At the r2SCAN+rVV10 level, CsAsTe2(102) surface (P21/c) (remark: perhaps lowered by a distortion) shows a surface energy of 0.23 J/m².
At the DFT-r2SCAN level, YCuSi2(001) surface (Cmcm) shows a surface energy of 1.08 J/m².
At the DFT-r2SCAN level, Na3BP2(010) surface (P21/c) shows a surface energy of 0.41 J/m².
At the DFT-r2SCAN level, Cu3AsSe4(112) surface (I-42m) shows a surface energy of 0.33 J/m².
According to DFT-r2SCAN, the (010) surface of Ba3MoO6 (P21/c) has a surface energy of 0.65 J/m².
According to r2SCAN+rVV10, the (001) surface of Sr(SH)I (Pnma) has a surface energy of 0.14 J/m².
At the r2SCAN+rVV10 level, CsPrMnTe3(010) surface (Cmcm) shows a surface energy of 0.29 J/m².
According to DFT-r2SCAN, the (100) surface of PtPb2 (I4/mcm) has a surface energy of 0.35 J/m².
At the DFT-r2SCAN level, Ba5Bi2O2(102) surface (P4/mmm) shows a surface energy of 0.48 J/m².
According to DFT-r2SCAN, Ta2CrB6(0001) surface (P6/mmm) has a surface energy of 2.26 J/m².
According to DFT-r2SCAN, ZrSnO4(111) surface (P2/c) has a surface energy of 1.35 J/m².
At the DFT-r2SCAN level, CuGeSiP3(010) surface (Cm) shows a surface energy of 0.87 J/m².
According to DFT-PBEsol, YGe3(101) surface (Cmcm) has a surface energy of 1.10 J/m².
At the DFT-r2SCAN level, LaTiSbO6(0001) surface (P312) (remark: perhaps lowered by a distortion) shows a surface energy of 1.18 J/m².
According to r2SCAN+rVV10, AgHg2AlTe4(103) surface (I-4) has a surface energy of 0.39 J/m².
At the DFT-r2SCAN level, Ti4Co25(100) surface (I-43m) shows a surface energy of 2.42 J/m².
According to DFT-r2SCAN, the (001) surface of ScNi8P2 (C2/m) (no spin) has a surface energy of 2.04 J/m².
At the r2SCAN+rVV10 level, YSb3Te6(100) surface (P21/m) shows a surface energy of 0.28 J/m².
At the DFT-r2SCAN level, the (101) surface of HfZnAl2 (P4/mmm) shows a surface energy of 1.88 J/m².
According to DFT-r2SCAN, hcp Mg(10-10) surface has a surface energy of 0.70 J/m². In the lab, Mg (P63/mmc) shows a mean surface energy of 0.79 J/m².
At the r2SCAN+rVV10 level, Ga2SnTe(111) surface (I-42d) shows a surface energy of 0.68 J/m².
According to DFT-r2SCAN, HgBi2(01-11) surface (P-3m1) has a surface energy of 0.27 J/m².
At the r2SCAN+rVV10 level, scheelite-type CaSeO4(001) surface shows a surface energy of 0.66 J/m².
At the DFT-r2SCAN level, half-Heusler MgNiSb(331) surface (F-43m) (spin polarisation off) shows a surface energy of 1.13 J/m².
At the DFT-r2SCAN level, Sr5Al5Sn(0001) surface (P-6m2) shows a surface energy of 0.61 J/m².
At the r2SCAN+rVV10 level, BaSr2Sn3O9(310) surface (C2) shows a surface energy of 1.60 J/m².
According to DFT-r2SCAN, AgGaSeS(011) surface (I212121) has a surface energy of 0.39 J/m².
According to DFT-r2SCAN, Cu2HgSiS4(001) surface (I-42m) (remark: may be polar) has a surface energy of 1.17 J/m².
At the DFT-r2SCAN level, the (104) surface of Mo2BeB (Amm2) shows a surface energy of 3.48 J/m².
According to DFT-r2SCAN, Ba7Bi3O2(001) surface (I4/mmm) has a surface energy of 0.33 J/m².
At the DFT-r2SCAN level, Hf5CuPb3(21-30) surface (P63/mcm) shows a surface energy of 1.43 J/m².
According to DFT-r2SCAN, Ca2ZnSi3(010) surface (Fmmm) has a surface energy of 1.10 J/m².